Simulation summary

H-Ge(111) surface with each top Ge atom singly terminated, etch step (*Ge)2GeF2 → the surface without it + GeF2(g) (GeF2 leaving; once the site has reacted with 1 HF), 1.25 nm² slab model; r2SCAN+rVV10 (remark: this method missed its lab check on barriers; the products lie above the transition state; the saddle covers only part of the step; the saddle may be that of another motion); activation energy Ea 1.55 eV; overall barrier height (greatest energy of any state above any preceding one, desorption steps included) 2.20 eV
SiH₃N(CH₃)₂* → SiH₂N(CH₃)₂* + H* on NiSi₂(111), Si-terminated, 3.5 N(CH₃)₂ nm⁻² precoverage, lateral cell area: 1.15 nm²; r2SCAN+rVV10//rev-vdW-DF2 (remark: the same calculation in rev-vdW-DF2 missed its lab check on clean surfaces' barriers); Ea from the adsorbed reactant 0.83 eV; Ea,app (from the gas-phase reactant) 0.34 eV
F/H-terminated GaN(101̄0) (F on every top Ga, H on every top N) with 1.0 HF nm⁻² adsorbed, reaction HF(g) → HF(surface, split or whole), A = 0.99 nm² per surface cell; r2SCAN+rVV10 (remark: not checked against measurements); mean reaction energy between zero coverage and this coverage -0.62 eV
CuAu-type In₀.₅Ga₀.₅As, Mo dopant on a Ga site, ordered alloy, lowest-energy configuration for each charge state; DD-r2SCAN (remark: not checked against measurements); P_min (q = +1, EF at VBM), lowest principal value of the elastic dipole tensor Pij (P > 0 for expansion) -0.2 eV; middle eigenvalue of the elastic dipole tensor, charge state +1, EF at the valence band maximum (positive for lattice expansion) 3.0 eV; elastic dipole tensor, max. principal value (q = +1, EF at VBM, > 0 for expansion) 3.0 eV